First-principles data

Calculations on thermal ALD of RuAl on Al-terminated RuAl(100) from Ru(CO)5, then Al(CH3)2Cl, then H2 (doses: 10 Pa for 2 s then 100 Pa for 10 s then 100 Pa for 10 s, with 5 s purges) with a mean-field microkinetic model on RPBE//rev-vdW-DF2 (worse than guessing on published processes) (remark: this model missed its lab check; growth from the precursor alone may be false; the model has no sink for the precursor's carbon, so any that stays limits growth; no growth of RuAl, with solid C favoured; that may be false, as this functional puts deposition too far uphill; not yet steady) yield a net growth per cycle of aluminum at a deposition temperature of 200 °C of 0.030 atoms/nm² and a net growth per cycle of ruthenium at a deposition temperature of 200 °C of 0.00 atoms/nm².